| Compound | Case | Method | ⁷³Ge NQCC (eQV_zz/h) [MHz] | ∫(ρ↑ − ρ↓) dV over the atom's Voronoi cell [electrons] |
|---|---|---|---|---|
| argutite (GeO2) | silver-on-germanium substitution (Ag(Ge)), charge -1, spin 1, about D2h symmetry, nucleus: Ge with 6 O at 1.84 to 1.92 Å, 3.44 Å from the atom with the most spin, mean of 4 alike | DD-PBE0 on HSE06 geometries | 11.2 | 0.001 |